| formula | system | method | remark | O K-edge absorption cross section at the 1st of 3 peaks [Mb] | O K-edge XAS intensity at the top of peak 2 of 3 (as a cross section) [Mb] | σ$_{abs}$ at the 3rd of 3 O K-edge peaks [Mb] |
|---|---|---|---|---|---|---|
| amorphous InGaZnO$_4$ | O atom (neighbours In at 2.12 Å (which has 4 O), Ga at 2.12 Å (6 O), In at 2.13 Å (6 O), In at 2.42 Å (6 O); 2.21 Å from the defect) at an O vacancy (charge +2; the missing O was bonded to 3 In and 1 Ga; nearest metals In at 2.1 Å, Ga at 2.3 Å, In at 2.5 Å, In at 3.0 Å and Ga at 3.3 Å), broadening = 1 eV, energy calibrated to expt. ZnO peak | r2SCAN with half a core hole | not checked against measurements; a learned potential made the glass; includes a lasting rearrangement of the glass | 1.11 | 0.75 | 0.50 |